Simulation summary

We ran r2SCAN on LaPt2GaSi (space group P4/nmm) (remark: elastically unstable) and found that its mass density is 11 g/cm3.
When Y2Co3Ru (space group R-3m) is calculated with r2SCAN, the mass density is 7.76 g/cm3.
We ran r2SCAN on Ba₃Pt₈Sn intermetallic (space group R3m, No. 160) (remark: elastically unstable) and found that its mass density is 13.9 g/cm3.
When NpIn3 (space group Pm-3m) is calculated with r2SCAN, the mass density is 9.68 g/cm3.
When In₅Ga₅Sn intermetallic (space group P6̄m2, No. 187) is calculated with r2SCAN, the mass density is 6.76 g/cm3.
We ran r2SCAN on Ag₂InGa₃ intermetallic (space group R3̄m, No. 166) and found that its mass density is 7.88 g/cm3.
In the lab, WO3 (P21/c) shows a density of 7.16 g/cm³ (specific gravity). We ran r2SCAN on alpha-tungsten trioxide (space group P4/ncc, No. 130) and found that its mass density is 7.11 g/cm3.
When Ti6In2N (space group P4/mmm) is calculated with r2SCAN, the mass density is 5.98 g/cm3.
When YRhSb2 (space group P4/nmm) is calculated with r2SCAN, the mass density is 7.85 g/cm3.
We ran r2SCAN+U+rVV10 on V₃WO₄(PO₄)₄ (space group P2, No. 3) and found that its mass density is 4.22 g/cm3.
When Mn₃TiP₆Te₂O₂₄ (space group R3, No. 146) is calculated with r2SCAN+U, the mass density is 3.54 g/cm3.
When BaSbF₆ (space group C2/m, No. 12) is calculated with r2SCAN, the mass density is 3.15 g/cm3.
We ran r2SCAN+rVV10 on C₆H₈MnN₈O₄ (space group Pnnm, No. 58) (remark: elastically unstable) and found that its mass density is 1.83 g/cm3.
We ran r2SCAN on La₃Pd₄Sn₄ intermetallic (space group Immm, No. 71) (remark: elastically unstable) and found that its mass density is 8.03 g/cm3.
We ran r2SCAN on Fe₇Co intermetallic (space group Cmmm, No. 65) and found that its mass density is 8.05 g/cm3.
When La₂Bi₇O₁₄ (lanthanum bismuth oxide) (space group P1, No. 1) is calculated with r2SCAN, the mass density is 7.90 g/cm3.
We ran r2SCAN+rVV10 on AgBiSnSe₃ (silver bismuth tin selenide) (space group P2₁/m, No. 11) and found that its mass density is 7.11 g/cm3.
We ran r2SCAN+U on Sr₃CoMn₂O₉ (strontium cobalt manganese oxide) (space group C2/m, No. 12) and found that its mass density is 5.62 g/cm3.
We ran r2SCAN on CoTeS₂ (space group R3̄m, No. 166) (remark: elastically unstable) and found that its mass density is 5.43 g/cm3.
We ran r2SCAN on AgCuPtF₆ (silver copper platinum fluoride) (space group P4₂nm, No. 102) (remark: elastically unstable) and found that its mass density is 6.42 g/cm3.
We ran r2SCAN on In₁₂Ga₃Sn intermetallic (space group Pmmm, No. 47) and found that its mass density is 7.11 g/cm3.
When LuNi₇O₁₂ (lutetium nickel oxide) (space group Im3̄, No. 204) is calculated with r2SCAN+U, the mass density is 7.00 g/cm3.
We ran r2SCAN+rVV10 on Ce(IO₃)₄ (space group P4₂/n, No. 86) and found that its mass density is 5.48 g/cm3.
We ran r2SCAN on ZnZr(SO₄)₃ (space group R3c, No. 161) and found that its mass density is 2.97 g/cm3.